Calculated properties

cubic ZnTe, zinc-site lithium by r2SCAN+rVV10 with HSE06 band edges (remark: this method missed its lab check) → highest stable charge 0.00 e, lowest stable charge -1 e
gaseous TiCl4(PMe3) by PBE0-D3(BJ) → dipole moment 6.46 D, HOMO energy -7.45 eV, calculated HOMO-LUMO gap 4.34 eV, zero-point energy 316.0 kJ/mol, standard entropy at 298 K 506 J/(mol K), harmonic wavenumber of the strongest infrared band 454 cm-1
gas-phase dissociative ionization e⁻ + Co(MeCp) → Co + MeCp⁺ + 2 e⁻ by PBE0-D3(BJ)//ωB97X-D3(BJ) (remark: not checked against measurements; a ground state's spin is unsure) → thermochemical threshold energy at 0 K 10.57 eV
O2 on amorphous Si2N2O with 1.7 NH2/nm², 3.4 OH/nm² and 3.4 NH/nm², coverage 0.85 per nm², reacted: split into O (on N) and O (on Si), 1 O-O bond opened by rev-vdW-DF2//r2SCAN+rVV10 (remark: not checked against measurements; one small patch, and a learned potential made the glass; the surface is metastable, as it has a lower form; other products may be lower) → reactive adsorption energy from the gas (negative if exothermic) -0.54 eV
free-standing (111) slab of monoclinic (P21/c) ZrO2 with 5 cation layers, each surface carrying 4 added H2O per 49 Å² by r2SCAN+rVV10 (remark: the same calculation in HSE06 missed its lab check; sensitive to the arrangement of H; the k-mesh can miss a band edge) → ionisation energy (from the bulk band edge, mean of both faces) 6.41 eV
Pd2Si in P-62m, #189, silicon self-interstitial by RPBE + transition-state theory with r2SCAN vibrations (remark: the same calculation in r2SCAN missed its lab check on diffusion in compounds; the vibrations may not be converged with the k-points; a lower path may exist; the crystal distorts easily, so it may depend on the cell; may be far off, as the crystal is nearly unstable; an unusually large prefactor, for which the harmonic approximation is untested) → log10 of the defect's own diffusion coefficient in cm²/s at 300 °C (in the basal plane) -22.3
the reaction Al(CH3CH(CH2)CH3)(Cp)* → Al(CH3CH(CH2)CH3)* + (Cp)* on Al-terminated θ-CuAl2(001) by harmonic transition-state theory on r2SCAN+rVV10//rev-vdW-DF2 (remark: the same calculation in rev-vdW-DF2 missed its lab check on barriers; a bond is so stretched that an adsorbate may be little more than its pieces; the path may not begin at the reactant's pose; no saddle was found on the path) → log10 of the forward rate constant in s⁻¹ (200 °C) 12.8, log10 of the forward rate constant in s⁻¹ (300 °C) 12.9, log10 of the forward rate constant in s⁻¹ (400 °C) 13.0
Si(100)-(2×1), with one F on each dimer atom, etch step (*Si)2(*SiF)Si• + ClF3(g) → (*Si)2(*SiF)SiF + ClF2(g) (the dangling bond taking F from ClF3), 1.18 nm² cell by r2SCAN+rVV10 (remark: a structure isn't fully relaxed; other bonds change too) → zero-point correction to the reaction energy (from the separated reactants to the separated products) -0.03 eV
H3PO4-facilitated water attack on cluster-modeled SiO2 (Si(OH)3-OSiF3) with Si-O bond rupture in an aqueous medium, plus 3 explicit H2O, etchant conc. 1 M, proceeding associatively on a path other than the lowest found by PBE0-D3(BJ)/SMD//B3LYP-D4 (remark: this method missed its lab check) → Gibbs energy barrier at 25 °C (largest rise from the reactants or any minimum reached first) 77.6 kJ/mol
silanol-terminated alpha-quartz SiO2 (0001) surface, 9.7 OH nm⁻², all geminal, etch step (*O)2Si(OH)2 + HF(g) → (*O)SiF(OH)2 + *OH (HF breaking the Si-O back bond), surface area of 1.44 nm² per cell by transition-state theory on ωB97M-V//r2SCAN+rVV10 (remark: r2SCAN+rVV10 missed its lab check on barriers) → log10 of the rate of crossing the barrier in s⁻¹ (from the gas at 1 Torr, per free site, 25 °C) -17.0, log10 of the rate of crossing the barrier in s⁻¹ (from the gas at 1 Torr, per free site, 250 °C) -8.7, log10 of the rate of crossing the barrier in s⁻¹ (from the gas at 1 Torr, per free site, 600 °C) -4.2, log10 of the rate constant of crossing the barrier in s⁻¹ (from the adsorbed state, 25 °C) -13.7, log10 of the rate constant of crossing the barrier in s⁻¹ (from the adsorbed state, 250 °C) -2.4, log10 of the rate constant of crossing the barrier in s⁻¹ (from the adsorbed state, 600 °C) 3.6
gallium dangling bond back-bonded to three arsenic atoms near the interface of HfO2 with the (110) surface of GaAs, 1.0 Å into the GaAs from interface 1, the upper (110) face of GaAs against HfO2, total charge 0, reaction: Ga• + H2 → Ga-H + H by DFT-r2SCAN (remark: one path at one site in one model; the H2 is bound to the site; the released atom ends up bonded, not free; the products have a lower arrangement; not checked against measurements) → energy of the final state relative to the neutral dangling bond alone and H2 in the gas 0.63 eV
gaseous RuCp(CO)2⁺, singlet, cation of: dicarbonyl(cyclopentadienyl)ruthenium by ωB97X-D3(BJ) → zero-point energy 2.810 eV
gas-phase dissociation CuCp(thf) → CuCp + THF, thf: tetrahydrofuran by B2GP-PLYP-D3(BJ)//ωB97X-D3(BJ) (remark: not checked against measurements) → bond dissociation energy at 0 K 1.18 eV
SiC in P63mc, #186, mode I cleavage on (10-10), 4H crystal, fracture plane between layers originally 0.89 Å apart, Si and C surface atoms on each half by PBEsol on rescaled r2SCAN geometries (remark: not checked against measurements; may be of another magnetic state) → relaxed work of separation (both faces together, in the 1×1 cell) 6.19 J/m², rigid work of separation (both faces together, unrelaxed) 7.34 J/m², peak traction (in rigid separation, estimated at r2SCAN's peak opening) 54.5 GPa
polar o-phase (Pca21) Hf0.5Zr0.5O2 (100) film with 6 layers of metal ions and vacuum on both sides, polar axis c, Hf and Zr in alternate planes, 1×2 cell, bare, doped with 1 La for Hf and 1 interstitial H per 51 Å² cell, dopants in the outermost cation layer at the face with the lower vacuum level before doping by r2SCAN+rVV10 (remark: not checked against measurements; the doped film is only metastable) → solution energy (taking up hexagonal La2O3 and H2O and giving off monoclinic HfO2) -2.046 eV per La, change on doping in the vacuum-level step (face with the higher vacuum level before doping minus face with the lower vacuum level before doping) 1.00 eV
C in Fd-3m, #227, substitutional nickel atom, q = +1, 1 unpaired spin, defect density 1e20 cm⁻³, without phonon-carrier scattering by r2SCAN + T-matrix and Boltzmann transport (remark: this method missed its lab check on dopants that give free carriers; leaves out scattering by the defect's spin or reorientation; rough, as its spin state depends on the k-points; rough, as a distortion around the defect is nearly unstable) → mean phonon-defect scattering rate from the force-constant change alone (4 THz) 2400 ns⁻¹, mean phonon-defect scattering rate from the force-constant change alone (6 THz) 170 ns⁻¹, mean phonon-defect scattering rate from the force-constant change alone (8 THz) 90 ns⁻¹, mean phonon-defect scattering rate from the force-constant change alone (12 THz) 77 ns⁻¹, mean phonon-defect scattering rate from the force-constant change alone (16 THz) 170 ns⁻¹, mean phonon-defect scattering rate from the force-constant change alone (24 THz) 110 ns⁻¹
rutile TiO2 supercell (8 formula units) containing 2 interstitial H plus 2 La substituting for Ti, lowest-energy configuration found, zero stress, space group P-1, axes of the ideal rutile cell with a ≤ b by PBEsol on r2SCAN+rVV10 geometries (remark: not checked against measurements; the rutile cell is probably only metastable; the rutile cell is partly reconstructed) → mean Born effective charge of Ti along a 4.98 e, mean Born effective charge of Ti along b 5.30 e, mean Born effective charge of Ti along c 6.24 e, mean Born effective charge of La along a 4.39 e, mean Born effective charge of La along b 4.53 e, mean Born effective charge of La along c 4.43 e
underdense amorphous InGaZnO4 of density 5.24 g/cm³, In atom (bonded to 5 O; 3.73 Å from the defect) at interstitial H (charge -1; as H on metal; nearest metals Zn at 1.7 Å, Zn at 1.8 Å, Zn at 3.5 Å, Ga at 3.6 Å and In at 3.7 Å) by DFT-r2SCAN (remark: not checked against measurements; a learned potential made the glass; usually not the lowest form at this charge; includes a lasting rearrangement of the glass; without the cell's charged background, about 0.2 eV higher per unit of positive charge; with the core hole its sign may differ) → initial-state In 1s binding-energy shift (relative to its element's mean in the defect-free film) 0.14 eV, initial-state In 1s binding-energy shift (relative to the same atom without the defect) -0.22 eV
adsorbate-free Ge(100) with buckled Ge-Ge dimers in a p(2×2) arrangement, Si atom (in H8NSi3; bonded to 3 H and N; Si-N 1.72 Å) of reacted trisilylamine (split into H8NSi3 (on Ge) and H (on Ge)), θ = 0.78 nm⁻² by PBEsol ΔSCF on r2SCAN+rVV10 geometries (remark: not checked against measurements; other products may be lower) → core-level Si 2p3/2 binding-energy shift (relative to Si bonded to 3 H and N in gaseous SiH3(NSi2H6)) -1.10 eV
amorphous indium gallium zinc oxide with an atomic ratio of In:Ga:Zn = 1:1:2, Ga atom (bonded to 4 O; 3.95 Å from the defect) at an O vacancy holding one H (charge +1; as H on metal; the missing O was bonded to 2 Ga and 1 Zn; nearest metals Ga at 1.8 Å, Ga at 2.1 Å, Ga at 3.2 Å, Zn at 3.4 Å and Zn at 3.4 Å) by HSE06 on r2SCAN geometries (remark: such values missed their lab check; a learned potential made the glass; includes a lasting rearrangement of the glass) → quadrupole coupling C_Q of ⁷¹Ga -25.9 MHz
gas-phase dissociative electron attachment e⁻ + MoCl4(NEtMe) → MoCl3(NEtMe)⁻ + Cl by PBE0-D3(BJ)//ωB97X-D3(BJ) (remark: not checked against measurements) → thermochemical threshold energy at 0 K 0.31 eV
hydrogen interstitial defect in amorphous In-Ga-Zn oxide of metal composition In:Ga:Zn = 2:1:2, 161-atom cell, configuration 3 by HSE06 (relaxed in HSE06) (remark: a learned potential made the glass; the activation energy is too high, to judge by measurements) → long-range migration barrier from the deepest site (charge +1) 1.17 eV
dissociation of [ScCl(H2O)7]²⁺ into [ScCl(OH)(H2O)4]⁺, H⁺ and 2 H2O in water by PBE0-D3(BJ)/SMD//B3LYP-D4 with 12 explicit outer waters (remark: the same calculation in ωB97M-V/SMD missed its lab check; the method's mean absolute error on like measurements is 2.2 log units) → pKa at 25 °C -4.3
fluorinated α-Al2O3(0001) with 10.2×10¹⁴ F/cm², reaction Al* + 3 F* + 3 Zn(C2H5)2(g) → Al vacancy + Al(C2H5)3(g) + 3 ZnF(C2H5)(g) at a top Al atom (originally bonded to 3 F and 3 O), reconstructed surface, 1.37 nm² cell by ωB97M-V//r2SCAN+rVV10 (remark: r2SCAN+rVV10 missed its lab check on which materials etch; the starting site has a lower form; the surface has many rebuilt forms, and lower ones may exist) → overall reaction energy per atom removed 6.87 eV